compound; case; functional; outer atoms move out from slab middle (O) [Å]
orthorhombic BaPuO₃; (001) slab, 2 O termination above O; r²SCAN; -0.56